hydroxylated monoclinic ZrO2(-111), with 4.5 bridging OH per nm², reaction O-H* + Ta(NtBu)(NEt2)3 → O-Ta(NtBu)(NEt2)2* + HNEt2 (first ligand exchange), 1.33 nm² cell / ωB97M-V//r²SCAN+rVV10 (remark: not checked against measurements) / adsorption energy before reaction (negative if bound): -1.73 eV / reaction energy (from the separated reactants to the separated products): -2.34 eV / reaction energy (from the separated reactants to the separated products, at the best site found): -2.80 eV / reaction energy (from the separated reactants to the adsorbed products, before desorption): -2.82 eV / desorption energy of the gaseous product: 0.48 eV
initially clean TiO2-terminated tetragonal SrTiO3(001) slab with 5.0 HBr per square nanometre adsorbed, reaction HBr(g) → HBr(surface, split or whole), 1.21 nm² cell / HSE06//r²SCAN+rVV10 (remark: not checked against measurements; a rebuilt layer, which a real surface needn't reach) / mean reaction energy (from zero up to this coverage): -1.49 eV / mean reaction energy (from 2.5 per nm² up to this coverage): -1.30 eV
hydroxylated rutile-phase SnO2(110) bearing 4.7 terminal and 4.7 bridging OH groups per nm², reaction O-H* + O-SnCl3* → (O)2SnCl2* + HCl (later ligand exchange; following O-H* + SnCl4 → O-SnCl3* + HCl; the grafted Sn is bonded to one O and one OH of the surface), 1.29 nm² cell / r²SCAN+rVV10 (remark: this method missed its lab check on barriers; sensitive to the slab's thickness) / activation barrier: 1.01 eV / reverse barrier (from the adsorbed products): 0.20 eV / overall barrier (largest rise from any state to a later one, desorption included): 1.31 eV
amorphous SiO2 with 4.1 OH per nm², N atom (in C11H24HfN3; bonded to H, 2 C and Hf; donating an H bond to O) of reacted HfCp(NMe2)3 (turned into C11H24HfN3 (with H from the slab, on O)), coverage 0.69 per nm² / HSE06 ΔSCF on r²SCAN+rVV10 geometries (remark: not checked against measurements; one small patch, and a learned potential made the glass; the surface is metastable, as it has a lower form; other products may be lower) / core-level N 1s binding-energy shift (relative to N bonded to 2 C and Hf in gaseous HfCp(NMe2)3, a mean over 3 such atoms): 2.24 eV